1. initial complex formed between ZrCl<sub>4</sub> and PH<sub>3</sub> in the gas phase before protolytic cleavage to Zr(PH<sub>2</sub>)Cl<sub>3</sub> and HCl, singlet: ωB97X-D3(BJ) Zr-Cl distance (bond that the reaction breaks) 2.35 Å, Zr-Cl Mayer bond order (bond that the reaction breaks) 1.05, H-P distance (bond that the reaction breaks) 1.41 Å, H-P Mayer bond order (bond that the reaction breaks) 0.95, Zr-P distance (bond that the reaction forms) 2.80 Å, Zr-P Mayer bond order (bond that the reaction forms) 0.45